Calculated properties

crystal; space group; theory; result
La4MgIr; F-43m; r²SCAN; "closest La–Ir contact distance 2.95 angstrom; dNN(Mg–Mg) 3.17 angstrom; closest La–Mg contact distance 3.52 angstrom"
TiSc₈; I4/mmm, no. 139; r²SCAN; "dNN(Sc–Sc) 3.16 angstrom; closest Sc–Ti contact distance 3.21 angstrom"
InPt₃Y₂Si₄; P-4m2, no. 115; r²SCAN; "closest Pt–Si contact distance 2.35 angstrom; closest In–Si contact distance 2.62 angstrom; closest Y–Si contact distance 3.14 angstrom"
PaCe₂Cs₂Se₆; C2/m, no. 12; r2SCAN+rVV10; "closest Pa–Se contact distance 2.87 angstrom; closest Ce–Se contact distance 2.98 angstrom; closest Cs–Se contact distance 3.62 angstrom"
Cu₄Ca₂GeAs₃; P-4m2, no. 115; r²SCAN; "closest Cu–As contact distance 2.37 angstrom; closest Cu–Ge contact distance 2.49 angstrom; closest Ca–As contact distance 3.10 angstrom"
SnAu₄Ag₄; I4/mmm, no. 139; r²SCAN; "dNN(Au–Au) 2.87 angstrom; dNN(Ag–Ag) 2.88 angstrom; closest Au–Sn contact distance 2.95 angstrom"
SnNi₂Y; Pmma, no. 51; r²SCAN; "dNN(Ni–Ni) 2.52 angstrom; closest Ni–Sn contact distance 2.53 angstrom; closest Y–Ni contact distance 2.66 angstrom"
TiBeRb₂Se₄; Fddd, no. 70; r2SCAN+rVV10; "closest Be–Se contact distance 2.28 angstrom; closest Ti–Se contact distance 2.37 angstrom; closest Rb–Se contact distance 3.51 angstrom"
Bi₅Ca₂Sr₅; C2/m, no. 12; r2SCAN+rVV10; "closest Ca–Bi contact distance 3.12 angstrom; closest Sr–Bi contact distance 3.32 angstrom"
La3Mg3Ga8; Immm; r²SCAN; "dNN(Ga–Ga) 2.61 angstrom; closest Mg–Ga contact distance 2.73 angstrom; closest La–Ga contact distance 3.18 angstrom"
Pd₃Ca₂GeSi₄; P-4m2, no. 115; r²SCAN; "closest Pd–Si contact distance 2.39 angstrom; closest Ge–Si contact distance 2.54 angstrom; closest Ca–Si contact distance 3.14 angstrom"
CsUCl4; C2/c; r2SCAN+U; "closest U–Cl contact distance 2.87 angstrom; closest Cs–Cl contact distance 3.54 angstrom"
KAlF4; P21/m; r²SCAN; "closest Al–F contact distance 1.76 angstrom; closest K–F contact distance 2.61 angstrom"
Cs₃B₁₂H₁₂Br; R-3m, no. 166; r²SCAN; "closest B–H contact distance 1.20 angstrom; closest Cs–H contact distance 3.11 angstrom; closest H–Br contact distance 3.52 angstrom"
Li3MgHg2; P-3m1; r²SCAN; "closest Li–Hg contact distance 2.75 angstrom; dNN(Li–Li) 2.90 angstrom; closest Li–Mg contact distance 2.93 angstrom"
Tl₃RbBr₈; C2/m, no. 12; r2SCAN+rVV10; "closest Tl–Br contact distance 2.58 angstrom; closest Rb–Br contact distance 3.46 angstrom"